Calculated properties

formula	space group	system	functional	remark	result
TaCo2Al3	P4/mmm	-	DFT-PBEsol	-	mean density of states in a window of roughly ±0.2 eV centred on E_F 0.509 states/eV per atom; G_Hill 107.2 GPa; aggregate Young's modulus Y (VRH) 268.9 GPa; C11 322.8 GPa; C12 106.6 GPa; C13 131.9 GPa
Ga3V2Ti	#65	-	DFT-PBEsol	-	lowest zone-centre optic mode frequency (negative when imaginary) 172.7 cm-1
Nb7Ta4	#2	biaxial ε_∥ = -0.5%, (001) plane	DFT-PBEsol	-	mean density of states in a window of roughly ±0.4 eV centred on E_F 1.390 states/eV per atom; energy difference ΔE with respect to the unstrained lattice 0.531 meV per atom; average of the two in-plane principal stresses (tension taken as positive) -0.891 GPa
Ni7V	#187	-	DFT-PBEsol	without LO-TO splitting	maximum zone-center phonon frequency (no LO-TO splitting) 307 cm-1
Pb3WS4Se4	#160	-	mBEEF	doubtful: it includes the strain energy of another functional's geometry	formation energy per atom -0.28 eV atom⁻¹
Mg2Hg2STe3	P3m1	-	DFT-HSE06	-	formation energy per atom -0.66 eV atom⁻¹
CsNa4H5	#166	-	vdW-DF3-opt2	doubtful: it includes the strain energy of another functional's geometry	formation energy per atom -0.22 eV atom⁻¹
ZnMgRb2F6	#225	-	DFT-PBEsol	-	polycrystalline Poisson's ratio ν (Hill average) 0.272; v_L (polycrystal) 5.328 km s⁻¹; transverse elastic wave velocity in the polycrystal 2.981 km s⁻¹; elastic Debye temperature θ_D 413.8 K